Simulation summary

* Ti3Pt5 (Ibam), r2SCAN structure, axes a < c < b: DFT-PBEsol Sharvin conductance per unit area through the (111) plane 0.382 ×10¹⁵ S/m²
* amorphous In-Ga oxide (In:Ga = 1:5), O atom (neighbours Ga at 1.81 Å (which has 3 O), Ga at 1.89 Å (4 O), In at 2.36 Å (6 O); 2.26 Å from the defect) at an O vacancy (charge +1; the missing O was bonded to 3 Ga; nearest metals Ga at 1.7 Å, Ga at 1.9 Å, Ga at 2.3 Å, In at 3.5 Å and Ga at 3.7 Å): HSE06 on r2SCAN geometries (remark: not checked against measurements; a learned potential made the glass; this form is never the stable one in HSE06) ¹⁷O Fermi contact term -32.4 MHz, oxygen-17 principal hyperfine parameter A of smallest magnitude -15.4 MHz, intermediate-magnitude principal value of the ¹⁷O hyperfine tensor -15.8 MHz, principal ¹⁷O hyperfine coupling constant of largest magnitude -66.2 MHz
* saddle point for the gas-phase SiCl4 + N2H4 → SiCl3NHNH2 + HCl protonolysis reaction, along the singlet reaction coordinate: ωB97X-D3(BJ) absolute value of the imaginary frequency 190 cm-1, Hirshfeld charge of the first reactant fragment -0.30 e
* YAG (Y3Al5O12) (Ia-3d), interstitial Ti, with the pure elements as reservoirs: r2SCAN with HSE06 band edges (remark: a lower state may be missing; an unsure finite-size correction; not checked against measurements) defect formation enthalpy with the Fermi energy at midgap 1.14 eV, stable charge state q at midgap E_F 3 e